DFT results

When Y12Rh6Bi [Im-3] is calculated with r²SCAN, the cell volume per atom is 25.9 Å3/atom.
We ran r2SCAN+rVV10 on ordered PtTe1.5S0.5 [C2/m] and found that its ε_2^inter(0.5 eV) is 4.7, its ε_2^inter(0.75 eV) is 11, its ε_2^inter(1 eV) is 11, its ε_2^inter(1.25 eV) is 16, its ε_2^inter(1.5 eV) is 19 and its ε_2^inter(2 eV) is 20.